Simulation summary

amorphous InGaZnO₄ cooled from the melt at 3 K/ps, O atom (bonded to 1 In, 1 Ga and 1 Zn; to 1 In, 1 Ga and 2 Zn without the defect; 2.52 Å from the defect) at an O vacancy (charge +2; the missing O was bonded to 1 In, 1 Ga and 2 Zn; nearest metals Ga at 1.9 Å, In at 2.1 Å, Zn at 2.5 Å, Zn at 2.5 Å and In at 3.7 Å) by DFT (r2SCAN) (remark: not checked against measurements; a learned potential made the glass; without the cell's charged background, about 0.2 eV higher per unit of positive charge; with the core hole its sign may differ) → initial-state O 1s core-level binding energy shift relative to the O average in the defect-free film 0.74 eV, ΔEB(O 1s, initial state) with respect to the same site in the defect-free cell 0.34 eV